DFT results

Within DFT (r2SCAN), a Mg_Ag center in rock salt AgCl (12.5% Mg) is found to have an a of 5.577 Å, an average nearest-neighbor distance at the 6-coordinate dopant site of 2.534 Å and a relative change in volume per atom of 1.952 %.
Ge substituting for Sb in Ga2SbAs [Pmm2] (under -0.8% of biaxial strain in the (100) plane ({110} on the underlying cubic axes), 12.5% Ge) was studied in DFT-PBEsol, where its a equals 4.144 Å, its cell parameter along the b axis equals 4.162 Å, its unit-cell parameter c equals 5.854 Å, its average nearest-neighbor distance at the 4-coordinate dopant site equals 2.431 Å and its relative change in volume per atom equals -0.897 %.
trigonal NbMoC₂ [P3̄m1, No. 164] was studied in DFT (r2SCAN), where its a equals 3.016 Å and its unit-cell parameter c equals 5.665 Å.
A Cd_Al center in rhombohedral YAlO₃ [R3̄c, No. 167] (25% Cd) was studied in DFT-PBEsol, where its a equals 5.371 Å, its unit-cell parameter c equals 13.51 Å, its average nearest-neighbor distance at the 6-coordinate dopant site equals 2.199 Å and its relative change in volume per atom equals 11.96 %.
trigonal GeSiCSn [P3m1, No. 156] was studied in DFT-PBEsol, where its a equals 3.705 Å, its unit-cell parameter c equals 6.173 Å, its mass density equals 5.237 g/cm3, its nearest-neighbor distance averaged over all atoms equals 2.100 Å and its shortest interatomic distance equals 1.906 Å.
A Pb_In center in rhombohedral ordered In₀.₅Al₀.₅As [R3m, No. 160] (under -1.2% of biaxial strain in the (0001) plane ({111} on the underlying cubic axes), 1 in 7) was studied in DFT-PBE, where its a equals 4.156 Å, its unit-cell parameter c equals 21.05 Å, its average nearest-neighbor distance at the 4-coordinate dopant site equals 2.764 Å and its relative change in volume per atom equals 1.351 %.
A Zn_Al center in CuAu-ordered Al₀.₅Ga₀.₅N (1 in 8) was studied in DFT-PBEsol, where its a equals 3.153 Å, its unit-cell parameter c equals 4.428 Å, its average nearest-neighbor distance at the 4-coordinate dopant site equals 2.000 Å and its relative change in volume per atom equals 0.784 %.
orthorhombic CoPtNi [Imm2, No. 44] was studied in DFT-PBE, where its a equals 2.651 Å, its cell parameter along the b axis equals 3.638 Å, its unit-cell parameter c equals 7.864 Å, its mass density equals 13.69 g/cm3, its nearest-neighbor distance averaged over all atoms equals 2.571 Å and its shortest interatomic distance equals 2.568 Å.
A (111) slab of Sc (about 8 Å thick) was studied in DFT (r2SCAN), where its a equals 3.289 Å, its nearest-neighbor distance averaged over all atoms equals 3.253 Å and its out-of-plane distance between the outermost atoms equals 5.284 Å.
Within DFT-PBEsol, NiAs-type TiS is found to have an a of 3.207 Å and a unit-cell parameter c of 6.412 Å. In the lab, TiS (P63/mmc) shows a = 3.299, c = 6.38 Å (NiAs type, 298 K).
Within DFT-PBE, In7AlN8 [P-42m] is found to have an a of 4.966 Å and a unit-cell parameter c of 9.928 Å.
C [Fd-3m] was studied in DFT-PBEsol, where its a equals 3.554 Å, its mass density equals 3.555 g/cm3, its nearest-neighbor distance averaged over all atoms equals 1.539 Å and its mean nearest-neighbour (NN) distance of carbon for a coordination number of 4 equals 1.539 Å. In experiments on it, a = 3.56 Å (diamond) and the density is 3.51 g/cm³ (cubic).
P substituting for S in O3-type NaCrS2 [R-3m] (25% P) was studied in DFT (r2SCAN), where its a equals 3.526 Å, its unit-cell parameter c equals 19.85 Å, its average nearest-neighbor distance at the 3-coordinate dopant site equals 2.487 Å and its relative change in volume per atom equals 0.171 %.
A N_C center in hexagonal Al₂CO [P6̄m2, No. 187] (1 in 8) was studied in DFT (r2SCAN), where its a equals 3.429 Å, its unit-cell parameter c equals 4.093 Å, its average nearest-neighbor distance at the 5-coordinate dopant site equals 2.023 Å and its relative change in volume per atom equals 0.233 %.
A Sb_S center (site 3 of 7) in trigonal ordered W₀.₇₅Mo₀.₂₅S₁.₇₅Se₀.₂₅ [P3m1, No. 156] (4.76% Sb) was studied in r2SCAN+D3(BJ), where its a equals 3.196 Å, its unit-cell parameter c equals 25.11 Å, its average nearest-neighbor distance at the 3-coordinate dopant site equals 2.750 Å and its relative change in volume per atom equals 1.492 %.
A Sn_Ga center in orthorhombic Ga₂AlN₃ [Imm2, No. 44] (5.56% Sn) was studied in DFT (r2SCAN), where its a equals 3.169 Å, its cell parameter along the b axis equals 9.511 Å, its unit-cell parameter c equals 4.479 Å, its average nearest-neighbor distance at the 4-coordinate dopant site equals 2.073 Å and its relative change in volume per atom equals 1.839 %.